Simulation summary

| Formula | Space group | Method | Remark | Logarithmic derivative of the magnetic moment with respect to volume | Bulk modulus of elasticity [GPa] |
|---|---|---|---|---|---|
| trigonal CaSr₇N₃ | P3m1 | r2SCAN+rVV10 | - | -0.76 | 26.5 |
| hexagonal InHo₂ | P6₃/mmc | r2SCAN meta-GGA | 4f moments left out | 0.00 | 58.9 |
| tetragonal Zn₃Sc₂La | P4/mmm | r2SCAN meta-GGA | - | 1.47 | 67.3 |
| tetragonal Heusler GaMnPt₂ | - | r2SCAN meta-GGA | - | 0.36 | 190 |
| rhombohedral Cr₃NiS₆ | R3̄ | r2SCAN meta-GGA | - | 0.68 | 68.0 |
| hexagonal Hg₂Eu | P6/mmm | r2SCAN meta-GGA | - | 0.06 | 37.8 |
| tetragonal Ga₂CrV₅ | I4/mmm | r2SCAN meta-GGA | - | 6.58 | 159 |
| cubic GaIrFe₂ | F4̄3m | r2SCAN meta-GGA | - | 0.77 | 197 |